First-principles data

compound	space group	case	method	remark	result
Ba₃V₂O₈	No. 166	Zr at the Ba position (Zr(Ba)) (6-fold site), 16.7% Zr-doped	r²SCAN	-	net spin magnetization integrated over the cell 2 Bohr magnetons
VSb₂Se₄	No. 12	neutral vacancy on the Sb sublattice (v(Sb)) (site 1 of 2), cell size N_atoms = 28	r2SCAN+rVV10	-	net spin magnetization integrated over the cell 9 Bohr magnetons; highest spin moment of any atom 2.469 Bohr magnetons
delafossite LaCuO₂	No. 166	Eu at the La position (Eu(La)), 6.25% Eu-doped	r²SCAN	-	net spin magnetization integrated over the cell 6 Bohr magnetons; highest spin moment of any atom 6.174 Bohr magnetons
4H-SnS₂	-	Cr at the Sn position (Cr(Sn)), 1/8 substitution	LDA	doubtful: the moment doesn't fit the electron count, so bands are partly filled on this k-mesh	net spin magnetization integrated over the cell 2.439 Bohr magnetons; highest spin moment of any atom 2.496 Bohr magnetons
Mo₃VS₆Se₂	No. 187	neutral H interstitial (Hᵢ), cell size N_atoms = 36	TM	doubtful: the moment doesn't fit the electron count, so bands are partly filled on this k-mesh	net spin magnetization integrated over the cell 1.429 Bohr magnetons; highest spin moment of any atom 0.451 Bohr magnetons
Na₂LiIrCl₆	No. 146	neutral vacancy on the Ir sublattice (V(Ir)), cell size N_atoms = 40	TM	-	net spin magnetization integrated over the cell 3 Bohr magnetons; highest spin moment of any atom 0.499 Bohr magnetons
Fr₂PdF₄	No. 123	Cu at the Pd position (Cu(Pd)), 1/4 substitution	PBEsol	-	net spin magnetization integrated over the cell 1 Bohr magnetons; highest spin moment of any atom 0.672 Bohr magnetons
ordered In₀.₅Ga₀.₂₅Al₀.₂₅N	No. 82	Cd at the In position (Cd(In)) (site 1 of 2), 25% Cd-doped	SCAN	-	net spin magnetization integrated over the cell 1 Bohr magnetons; highest spin moment of any atom 0.247 Bohr magnetons
wolframite InTaO₄	No. 13	Ir at the Ta position (Ir(Ta)), 1/4 substitution	MS-B86bl	-	net spin magnetization integrated over the cell 2 Bohr magnetons; highest spin moment of any atom 1.079 Bohr magnetons
NaZr2VF11	C2/m	S substituting for F (site 4 of 5), 1 in 22	r2SCAN+rVV10	-	net spin magnetization integrated over the cell 5 Bohr magnetons; highest spin moment of any atom 2.043 Bohr magnetons
zinc-blende GaAs	No. 216	Ta at the Ga position (Ta(Ga)), 1/16 substitution	PBEsol	-	net spin magnetization integrated over the cell 1.926 Bohr magnetons; highest spin moment of any atom 0.756 Bohr magnetons
Ca₂FePbO₆	No. 14	Li at the Ca position (Li(Ca)), 1/8 substitution	r²SCAN	not the ground state	net spin magnetization integrated over the cell 14.99 Bohr magnetons; highest spin moment of any atom 3.745 Bohr magnetons
DyAl3B4O12	R32	neutral O vacancy (site 1 of 3), 40-atom cell	TASK	-	net spin magnetization integrated over the cell 10 Bohr magnetons; highest spin moment of any atom 4.744 Bohr magnetons
KLiS	P63/mmc	Cl substituting for S, 1 in 8	r²SCAN	doubtful	net spin magnetization integrated over the cell 0.111 Bohr magnetons; highest spin moment of any atom 0.004 Bohr magnetons
Rb3AlF6	I4/m	neutral Cu interstitial, 30-atom cell	LDA	doubtful: the moment doesn't fit the electron count, so bands are partly filled on this k-mesh	net spin magnetization integrated over the cell 0.778 Bohr magnetons; highest spin moment of any atom 0.519 Bohr magnetons
BaNi₂Sn₂O₇	No. 139	neutral vacancy on the Sn sublattice (V(Sn)), cell size N_atoms = 24	HISS	not the ground state	net spin magnetization integrated over the cell 4 Bohr magnetons; highest spin moment of any atom 1.070 Bohr magnetons